formula  symmetry  case  theory  remark  result
monoclinic Ba2AlTe4  P2_1/m  arsenic substituting for tellurium (site 1 of 3), 1 in 16  r2SCAN+SOC  doubtful  density of states within about 0.4 eV of the Fermi level 0.193 states/eV per atom
orthorhombic KRbCdCl2Br2  Cmcm  -  DFT-HSE06  -  volume 33.3 Å³ per atom
karrooite (MgTi2O5)  Cmcm  gallium substituting for magnesium, 16.7% Ga  SOGGA11  doubtful: the moment doesn't fit the electron count, so bands are partly filled on this k-mesh  net spin moment of the cell 0.550 μB; largest spin moment on one atom 0.067 μB
monoclinic AuAlS2  C2/m  -  MACE-MPA-0 (machine-learned potential)  -  volume 19.9 Å³ per atom